Simulation summary

| formula | symmetry | system | functional | remark | migration energy E_m along [010] excluding zero-point energy [eV] | migration energy E_m along [010] including r2SCAN ZPE [eV] |
|---|---|---|---|---|---|---|
| orthorhombic IrSi | Pnma | interstitial fluorine diffusion, host Si pushed off its site and replaced by F in the relaxed initial state | PBEsol on rescaled r2SCAN geometries | not checked against measurements; the barrier along one axis is at rougher settings; one hop wasn't confirmed by a DFT saddle, so a barrier may be higher | 0.41 | 0.39 |